Formula  Symmetry  Case  Functional  Result
Pb4Te2SeS  R-3m  temperature: 300  Boltzmann equation in r2SCAN+rVV10  mean width of the phonons, as a share of their frequency, at 300 K by the Boltzmann equation in r2SCAN 8.59 %
CsS₆Sn₄Tl₃  P2₁  temperature: 300  Boltzmann equation in r2SCAN  mean width of the phonons, as a share of their frequency, at 300 K by the Boltzmann equation in r2SCAN 9.41 %
Ag₃As₁₂Ge₃KSi₃Sn₄  R3  temperature: 300  Boltzmann equation in r2SCAN+rVV10  mean width of the phonons, as a share of their frequency, at 300 K by the Boltzmann equation in r2SCAN 1.78 %; share of the lattice thermal conductivity that is tunnelling between modes at 300 K by the Boltzmann equation in r2SCAN 21.69 %
AgTe  Pbca  temperature: 300  Boltzmann equation in r2SCAN+rVV10  mean width of the phonons, as a share of their frequency, at 300 K by the Boltzmann equation in r2SCAN 15.87 %